Crystal; Case; Theory; Remark; Shortest Cl-Ir distance (adsorbate Cl, surface Ir) [Å]; Shortest Si-Ir distance (adsorbate Si, surface Ir) [Å]; Internal Cl-Si bond length of the adsorbate [Å]; Internal Si-H bond length of the adsorbate [Å]
SiHCl₂ adsorbed on Si-terminated IrSi(011) (axes b < a < c) precovered with 19.1 Ir per nm²; lateral cell area: 1.57 nm²; rev-vdW-DF2; an adsorbed state may be short-lived; 2.73; 2.27; 2.14; 1.49